Calculated properties

When the reaction O-[C3H9Si]* + MoO2Br2 → O-MoO2Br* + [C3H9Si]Br at a full inhibitor layer of (dimethylamino)trimethylsilane (bound by SiMe3(NMe2) + H* → SiC3H9* + C2H7N; 2.8 per nm²), less one molecule per cell, on a-SiO₂ (4.1 OH/nm²) (surface cell area 1.45 nm², p = 10 Pa) is calculated with transition-state theory on HSE06-D3(BJ)//r²SCAN+rVV10 (remark: not checked against measurements; one patch of a glass that a learned potential made; the slab has a lower form; with estimated vibrations), the log10 of the rate constant of the reaction from the adsorbed state in s⁻¹ (400 °C) is 0.0. When the reaction EtSH → SEt* + H* (by S-H scission, opening one of the surface's Si-N bonds; EtSH = ethanethiol) on a-Si₃N₄ with 4.3 NH₂/nm² and 4.3 NH/nm² (surface cell area 1.16 nm², p = 10 Pa) is calculated with transition-state theory on ωB97M-V//r²SCAN+rVV10 (remark: r2SCAN+rVV10 missed its lab check on sticking probabilities; its edge-sharing tetrahedra may be unusually reactive; one patch of a glass that a learned potential made; the slab has a lower form; with estimated vibrations), the log10 of the rate constant of the reaction from the adsorbed state in s⁻¹ (250 °C) is 3.3. When the reaction InCp → In* + C5H5* (InCp = (cyclopentadienyl)indium) on amorphous Al2O3 with 7.2 OH per nm² (1.11 nm² cell, gas at 10 Pa) is calculated with transition-state theory on ωB97M-V//r²SCAN+rVV10 (remark: r2SCAN+rVV10 missed its lab check on sticking probabilities; a higher saddle may lie on the way; one patch of a glass that a learned potential made; other bonds change too; the adsorbed molecule has a nearly broken bond; the slab has a lower form; with estimated vibrations), the log10 of the rate constant of the reaction from the adsorbed state in s⁻¹ (250 °C) is 4.9. When the reaction Hf(NMe2)4 → HfC8H24N4(H)* (in which the surface's O-H bond parts, with what it took from the surface in brackets; Hf(NMe2)4 = tetrakis(dimethylamido)hafnium) at a full inhibitor layer of butylphosphonic acid (bound by BuPO3H2 + OH* → PC4H10O3* + H2O; 3.3 per nm²), less one molecule per cell, on a-HfO₂ (6.7 OH/nm²) (surface cell area 1.19 nm², p = 10 Pa) is calculated with transition-state theory on optB88-vdW//r²SCAN+rVV10 (remark: not checked against measurements; from a constrained structure, not a true saddle; one patch of a glass that a learned potential made; with estimated vibrations), the log10 of the rate constant of the reaction from the adsorbed state in s⁻¹ (250 °C) is 8.0.